Formula & Case & Method & Hirshfeld charge of the lead atom [e] & Hirshfeld charge of the oxygen atom [e] & net charge on each F atom from Hirshfeld population analysis [e] & Unpaired spin population on lead from Hirshfeld analysis & Unpaired spin population on oxygen from Hirshfeld analysis & Unpaired spin population on each fluorine from Hirshfeld analysis \\
\hline
gaseous PbOF2⁺ & doublet, cation of: difluorooxolead & ωB97X-D3(BJ) & 1.29 & 0.01 & -0.15 & 0.01 & 1.05 & -0.03 \\